Formula; Space group; System; Functional; Remark; Surface energy per unit area [J/m2]
Ni-Ti compound NiTi; Pnma; (010)-oriented surface, film thickness 6.1 Å; PET-OMat-S (machine-learned potential); -; 2.1
zircon-type CrYO4(110) surface; -; film thickness 7.5 Å; DFT-PBEsol; -; 0.7
Sr4SbBr5(010) surface; C2/m; film thickness 4.6 Å; r2SCAN+SOC; doubtful: it includes the strain energy of another functional's geometry; 0.4
Cs2TaBr6; Fm-3m; (110) surface, 15.1 Å film; DFT-HSE06; doubtful: it includes the strain energy of another functional's geometry; 0.0
Cd2OS(110) surface; Cmc2_1; film thickness 10.5 Å; DFT-HSE06; doubtful: the cells may differ in a second way, such as a distortion that only some of them made, so their differences needn't come from the stated change; 0.5
TiPt2Al4; R-3m; (11-20) surface, 10.7 Å film; DFT-HSE06; doubtful: it includes the strain energy of another functional's geometry; 1.7
Ir-Rh-Pt compound IrRh2Pt; P4/mmm; (110)-oriented surface, film thickness 5.7 Å; HSEsol+SOC; doubtful: it includes the strain energy of another functional's geometry; 2.9
Zr-Ag-Zn compound Zr4AgZn; P4/mmm; (110)-oriented surface, film thickness 4.6 Å; DFT-PBEsol; -; 1.7
Ag-Cu compound Ag9Cu; P4/m; (110)-oriented surface, film thickness 4.5 Å; EAM (force field); -; 1.1
Hf-Ir-Pd compound Hf2IrPd; Cmcm; (001)-oriented surface, film thickness 8.6 Å; DFT-PBEsol; -; 2.0
Bi2La4AsN2(010) surface; C2/m; film thickness 4.2 Å; PET-OMat-S (machine-learned potential); -; 0.6
hafnium telluride (HfTe); P-6m2; (11-20)-oriented surface, film thickness 5.5 Å; DFT-HSE06; doubtful: it includes the strain energy of another functional's geometry; 1.0